First-principles data

Formula	Symmetry	System	Functional	Remark	Result
2H-WTe$_2$	P6$_3$/mmc	sheet, number of layers: 4	revTPSS	-	ionization energy 4.7 eV
ordered Sr$_{0.5}$Ca$_{1.5}$Zn	P4/mmm	-	PET-OMAD-S (machine-learned potential)	-	energy of formation -0.1 eV/atom
Sr$_3$Al$_2$Sn$_2$	Immm	(100) slab, 4.5 Å thick film	DFT (PBEsol)	-	surface energy 0.8 J/m2
Ga$_8$BiSe$_7$	P-3m1	middle dopant pair	vdW-DF	doubtful: it includes the strain energy of another functional's geometry	interaction energy of the pair (negative for attraction) -0.128 eV
WVO$_4$	I4$_1$md	-	r2SCAN meta-GGA	-	lattice constant a 6.675 Å; lattice constant c 5.599 Å
Hf$_6$CoPd$_2$	Amm2	(010) slab, 6.9 Å thick film	BEEF-vdW	-	density of states within about 0.2 eV of the Fermi level 1.089 states/eV per atom
Tl$_6$SBr$_4$	P4/mnc	neutral point defect V$_{Br}$, 44-atom cell, μ$_i$ = μ$_i$(pure element)	SevenNet-0 (machine-learned potential)	-	defect formation energy 1.7 eV
Au12Cu3Zn	P4/mmm	neutral Cu-on-Au antisite (site 5 of 5), 32-atom cell, from the pure elements	AM05	doubtful: it includes the strain energy of another functional's geometry	defect formation energy 0.2 eV
IrNiCuAl	F-43m	(110) surface, 4.1 Å film	HISS	-	work function 4.8 eV
Mn$_2$CoGe	F-43m	point defect Re$_{Ge}$, substituted fraction x = 1/8	DFT (PBEsol)	doubtful	substitution energy 1.0 eV
InGa2B2Sb5	Cm	neutral Cu interstitial, 30-atom cell	DFT-LDA	-	density of states within about 0.4 eV of the Fermi level 0.213 states/eV per atom
Li$_4$AlGa$_3$Se$_8$	I-4m2	-	PET-MAD-S 1.6 (machine-learned potential)	-	bulk modulus 41 GPa